Simulation summary

HSE06 predicts that Zr<sub>6</sub>MnCsI<sub>14</sub> [Cmce] has a calculated band gap of 1.62 eV.
r²SCAN gives HfCo4Zn [F-43m] a calculated band gap of 0.00 eV.
r2SCAN+rVV10 predicts that TaWSe4 [Pm] has a calculated band gap of 0.11 eV.
HSE06 predicts that ordered CdBr<sub>0.5</sub>Cl<sub>1.5</sub> [Pm] has a calculated band gap of 4.39 eV.